Task: estimate the HSE result for a La–vacancy defect pair (La$_{Zr}$–V$_{O}$) in ordered Hf$_{0.5}$Zr$_{0.5}$O$_{2}$ (space group Pc) (polar orthorhombic phase, Hf and Zr in alternate (001) planes, charge 0, spin 1/2, on the O site with 1 Hf and 2 Zr at a mean 2.11 Å, about C1 symmetry, nucleus: Zr with 6 O at 2.02 to 2.24 Å, 3.58 Å from the atom with the most spin) (remark: the isotropic part is numerically unsure by about 3 MHz; the isotropic part lacks core polarization).
Answer: ⁹¹Zr Fermi contact term A$_{iso}$ -38.6 MHz

Q: What does DD-PBE0 on HSE06 geometries give for Nb on Zr's site next to a vacancy of O in monoclinic ZrO2 (space group P21/c) (charge -2, spin 1/2, on the O site with 4 Zr at a mean 2.21 Å, about C1 symmetry, nucleus: Zr with 6 O at 2.02 to 2.35 Å, 3.13 Å from the atom with the most spin) (remark: hardly checked against measurements for such a metal; the isotropic part is numerically unsure by about 3 MHz; the isotropic part lacks core polarization)?
A: The ⁹¹Zr Fermi contact term A$_{iso}$ is 7.30 MHz.